Simulation summary

Formula; Space group; Theory; Result
Sr2Pd6GaSi (strontium palladium gallium silicide); C2/m, No. 12; r2SCAN; "real part of the dielectric constant at a wavelength of 633 nm 1.1; optical dielectric constant (imaginary part, 633 nm) 17"
BaAgScSe2S; Cmcm, No. 63; r²SCAN shifted to the HSE06 gap; "calculated onset–gap separation (E_onset − E_gap) 0.36 eV; threshold energy for direct absorption of 10 per micrometer 3.08 eV; α at 589 nm (direct transitions only) 0.00 per μm; ideal solar conversion efficiency of a 0.5 micron thick PV cell without phonon-assisted absorption 13.8 %"
BaSc4Al5; P4/mmm; r2SCAN; "average atomic basin volume of barium from Bader analysis 27.7 Å³; average atomic basin volume of scandium from Bader analysis 12.9 Å³; average atomic basin volume of aluminum from Bader analysis 27.6 Å³"
TaWCo6 intermetallic; P-6m2, No. 187; r2SCAN; "partial DOS of Ta 5d states at E_F per eV and Ta atom 0.24; partial DOS of W 5d states at E_F per eV and W atom 0.37; partial DOS of Co 3d states at E_F per eV and Co atom 0.52"
Ti3TaMo intermetallic; C2/m, No. 12; r2SCAN; ρλ along the worst axis 24.1 ×10⁻¹⁶ Ω m²
MnWO4; Cmcm; r²SCAN+U; "electron density-of-states effective mass 6.1 m_0; effective density of states in the conduction band at 300 K 3.8e+20 per cm³; E(next same-spin CB) − E(lowest CB) 0.00 eV; effective hole mass 12 m_0; valence-band density-of-states effective mass 16 m_0; valence-band effective DOS at 300 K 1.5e+21 per cm³"
La7Fe4C9 (lanthanum iron carbide); C2/m, No. 12; r2SCAN; DOS at E_F 0.22 per eV per atom
Ce2Te4O11Cl2; P-1; r²SCAN shifted to the HSE06 gap; "refractive index at 589 nm for light polarized at 27° to b 2.06; refractive index at 589 nm for light polarized at 39° to a 2.17; refractive index at 589 nm for light polarized at 56° to a 2.28"
Y3Ga4Al4 intermetallic; Immm, No. 71; r2SCAN; "mean Bader effective charge Q_B of Y 1.54 e; mean Bader effective charge Q_B of Ga -1.73 e; mean Bader effective charge Q_B of Al 0.58 e"
YRu2BC; Cmcm; r2SCAN; "average atomic basin volume of yttrium from Bader analysis 13.2 Å³; average atomic basin volume of ruthenium from Bader analysis 15.6 Å³; average atomic basin volume of boron from Bader analysis 10.3 Å³; average atomic basin volume of carbon from Bader analysis 11.8 Å³"
Mg2Mn3AlS8 (magnesium manganese aluminum sulfide); C2/m, No. 12; r2SCAN; E_f -1.1 eV/atom
Rb3Ag3MgBr8 (rubidium silver magnesium bromide); R-3m, No. 166; r²SCAN+rVV10 shifted to the HSE06 gap; "threshold energy for direct absorption of 1 per micrometer 4.58 eV; calculated onset–gap separation (E_onset − E_gap) 0.81 eV; threshold energy for direct absorption of 10 per micrometer 5.51 eV; α at 589 nm (direct transitions only) 0.00 per μm; ideal solar conversion efficiency of a 0.5 micron thick PV cell without phonon-assisted absorption 0.0 %"
NaCdSbTe3; P21/m; r²SCAN+rVV10; "VBM-referenced center of mass of the occupied Te 5s partial DOS -10.59 eV; 5p orbital population per Te atom (occupied states) 4.7; VBM-referenced center of mass of the occupied Te 5p partial DOS -1.98 eV"
Y2Ni3Al9; C2/c; r2SCAN; E_f -0.6 eV/atom
NdS2 (neodymium sulfide); P4/nmm, No. 129; r2SCAN; "ε_2^inter(0.5 eV) 2.2; ε_2^inter(0.75 eV) 0.77; ε_2^inter(1 eV) 0.72; ε_2^inter(1.25 eV) 0.85; ε_2^inter(1.5 eV) 0.98; ε_2^inter(2 eV) 1.2"
CsCuPaS4 (cesium copper protactinium sulfide); P21/m, No. 11; r²SCAN+rVV10; mean atomic volume 24 A^3/atom
AgAuSe4 (silver gold selenide); P21/m, No. 11; r²SCAN+rVV10; "elastic stiffness constant C11 41.9 GPa; elastic stiffness constant C12 35.0 GPa; elastic stiffness constant C13 18.8 GPa; elastic stiffness constant C22 74.4 GPa; elastic stiffness constant C23 21.8 GPa; elastic stiffness constant C33 115 GPa"
Sc8Ti intermetallic; I4/mmm, No. 139; r2SCAN; mean atomic spin moment of titanium including its induced spin density 1.86 μ_B
Mg3Zn2In2 intermetallic; C2/m, No. 12; r2SCAN; "Drude plasma energy ħΩ_p 7.39 eV; RMS Fermi velocity 12.0 ×10⁵ m/s; electrical resistivity times electron MFP 11.3 ×10⁻¹⁶ Ω m²; min. plasma freq. 6.65 eV; Drude plasma energy (maximum over directions) 7.75 eV; resistivity–mean free path product along the best axis 10.5 ×10⁻¹⁶ Ω m²"
Yb8Cl17 (ytterbium chloride); C2/c, No. 15; r2SCAN; "mean Bader effective charge Q_B of Yb 1.69 e; mean Bader effective charge Q_B of Cl -0.79 e"
Co3IrTe8 (cobalt iridium telluride); C2/m, No. 12; r²SCAN+rVV10; "mean Bader effective charge Q_B of Co 0.10 e; mean Bader effective charge Q_B of Ir -0.45 e; mean Bader effective charge Q_B of Te 0.02 e"
Eu2TmTaO6 (europium thulium tantalum oxide); C2/m, No. 12; r²SCAN shifted to the HSE06 gap; "principal refractive index at 589 nm (axis nearly normal to the ab plane) 2.42; b-axis refractive index at 589 nm 2.50; refractive index at 589 nm for light polarized at 8° to a 2.60"
La2O2(CN2); P-3m1, No. 164; r2SCAN; "average atomic basin volume of lanthanum from Bader analysis 19.5 Å³; average atomic basin volume of carbon from Bader analysis 8.4 Å³; average atomic basin volume of oxygen from Bader analysis 15.0 Å³; average atomic basin volume of nitrogen from Bader analysis 19.4 Å³"
AcFeN3 (actinium iron nitride); C2/m, No. 12; HSE06; "calculated E_g (direct) 2.04 eV; calculated band gap including spin-orbit coupling 2.00 eV"
Y2AgAu intermetallic; P4/mmm, No. 123; r2SCAN; ρλ along the worst axis 13.8 ×10⁻¹⁶ Ω m²
Sr3Zn3Ga intermetallic; C2/m, No. 12; r2SCAN; elastic stiffness constant C46 0.3 GPa
YPSe4; P21/c, No. 14; r²SCAN+rVV10; "valence-band density-of-states effective mass 1.9 m_0; valence-band effective DOS at 300 K 6.4e+19 per cm³; ΔE(VB1–VB2) 0.06 eV"
Sc3Pt2Zn; P-3m1; r2SCAN; "V_zz at the Zn nucleus -1.64 ×10²¹ V/m²; (V_xx − V_yy)/V_zz at the Zn site 0.00; magnitude of C_Q(Zn) 4.84 MHz; highest ν_NQR(Zn) 1.45 MHz"
C16H24N6O6S2; P-1, No. 2; r²SCAN+rVV10; "E_hull 132 meV per atom; E_coh per atom 4.65 eV/atom; density ρ 1.55 g/cm3"
Ba2AlO3F; P4/nmm; r2SCAN; "V_zz at the Al nucleus 0.35 ×10²¹ V/m²; (V_xx − V_yy)/V_zz at the Al site 0.00; magnitude of C_Q(Al) 1.25 MHz; highest ν_NQR(Al) 0.375 MHz; V_zz at the F nucleus 0.084 ×10²¹ V/m²; (V_xx − V_yy)/V_zz at the F site 0.00"
Ir7Zn5B3 (iridium zinc boride); Pmma, No. 51; r2SCAN; "mean Bader effective charge Q_B of Ir -0.55 e; mean Bader effective charge Q_B of Zn 0.62 e; mean Bader effective charge Q_B of B 0.26 e"
MgTaF6 (magnesium tantalum fluoride); P-1, No. 2; r2SCAN; "elastic stiffness constant C45 1.8 GPa; elastic stiffness constant C46 -5.9 GPa; elastic stiffness constant C56 -15.1 GPa"